First-principles data

r2SCAN+rVV10 run on KAlSi (space group P4/nmm) finished: ρ = 2.13 g cm⁻³, cohesive energy per atom = 3.32 eV atom⁻¹, total density of states (TDOS) at E_F = 0.145 per eV per atom
DFT (r2SCAN) run on RhIrSi2 (space group P2_1), non-spin-polarized finished: ρ = 11.20 g cm⁻³, cohesive energy per atom = 6.19 eV atom⁻¹, total density of states (TDOS) at E_F = 0.078 per eV per atom
hybrid DFT (HSE06) run on La3Lu2Al3O12 (space group Ia-3d) finished: volume per atom = 13.4 Å³ per atom
DFT (r2SCAN) run on PbPrO (space group P4/nmm) finished: volume per atom = 23.6 Å³ per atom
DFT (r2SCAN) run on Ti3CdB5 (space group P-3m1) finished: ρ = 5.53 g cm⁻³, E_compound − E_competing phases = 9 meV atom⁻¹, cohesive energy per atom = 6.05 eV atom⁻¹, total density of states (TDOS) at E_F = 0.17 per eV per atom
DFT (r2SCAN) run on Zr11N15 (space group C2/m) finished: ρ = 5.66 g cm⁻³, E_compound − E_competing phases = 81 meV atom⁻¹, cohesive energy per atom = 6.87 eV atom⁻¹, total density of states (TDOS) at E_F = 0.27 per eV per atom
DFT (r2SCAN) run on PbLa2S4 (space group I-42d), (100) slab finished: E_surf = 0.49 J/m^2
DFT (r2SCAN) run on Cu3PSe3S (space group Pmn2_1) finished: ρ = 5.21 g cm⁻³, E_compound − E_competing phases = -2 meV atom⁻¹, cohesive energy per atom = 3.45 eV atom⁻¹
r2SCAN+rVV10 run on SrDy3Si4 (space group Pmn2_1) finished: elastic shear modulus = 61 GPa, Young's modulus of elasticity = 146 GPa
r2SCAN+rVV10 run on CsLi3Ba3Pt3 (space group Cmcm), (010) slab finished: E_surf = 0.10 J/m^2
r2SCAN+rVV10 run on GaTi6VO16 (space group Pm) finished: volume per atom = 10.3 Å³ per atom
DFT (PBEsol) run on Y5NiBi2 (space group Pnma), (011) slab, non-spin-polarized finished: electron work function = 3.35 eV
DFT (r2SCAN) run on ScZr11N16 (space group Cm), (20-3) slab, slab: large finished: ΔE_F* (r2SCAN) = 0.07 eV
r2SCAN+rVV10 run on KTl4In5Se10 (space group I4/mcm), (100) slab finished: E_surf = 0.34 J/m^2
r2SCAN+rVV10 run on FeB-type LaSi (space group Pnma), (110) surface finished: E_surf = 1.10 J/m^2
DFT (r2SCAN) run on Ti4MoN6 (space group C2/m) (remark: the magnetic order is undecided) finished: net spin moment = 0.02 μB/atom
hybrid DFT (HSE06) run on orthorhombic tin(II) sulfide (space group Pnma) finished: theoretical E_g = 1.16 eV [observed: band gap = 1.1 eV (orthorhombic, approximate)]
DFT (r2SCAN) run on Nb4WSiB2 (space group I4/mcm) finished: B_0 = 250 GPa
hybrid DFT (HSE06) run on CaBr2 (space group Pa-3) finished: theoretical smallest direct gap = 5.60 eV
r2SCAN+rVV10 run on Nb7S12F (space group R3) finished: B_0 = 68 GPa
r2SCAN+rVV10 run on LiTl2In3F12 (space group P21/c) finished: B_0 = 37 GPa
RPBE run on CoPdPt (space group P3m1), (0001) slab, slab: large finished: O adsorption energy (RPBE) = 2.05 eV
r2SCAN+rVV10 run on BaSrBiInS5 (space group Cmc2_1) finished: net spin moment = 0.00 μB/atom
DFT (r2SCAN) run on C40 tantalum digermanide finished: elastic shear modulus = 116 GPa, Young's modulus of elasticity = 282 GPa
DFT (r2SCAN) run on NiAlSi (space group R-3m), (01-15) slab, non-spin-polarized finished: electron work function = 4.81 eV
DFT (r2SCAN) run on Be2Al3As3Te2 (space group Imm2) finished: theoretical E_g = 1.83 eV
DFT (r2SCAN) run on Lu2MnSi4 (space group Amm2) finished: theoretical E_g = 0.00 eV
DFT (r2SCAN) run on Sc8Ag4Ga3Sn (space group P4/mmm) finished: volume per atom = 19.9 Å³ per atom
DFT (r2SCAN) run on GdCu18In9Ga8O36 (space group P-3m1) finished: formation energy = -1.41 eV atom⁻¹
r2SCAN+rVV10 run on SrSn2Bi (space group Cmcm), (021) surface finished: E_surf = 0.47 J/m^2
r2SCAN+rVV10 run on CuBeGaSeS2 (space group Cc) finished: volume per atom = 17.9 Å³ per atom
DFT (r2SCAN) run on Mo2CoGa3 (space group P4_132) finished: formation energy = -0.11 eV atom⁻¹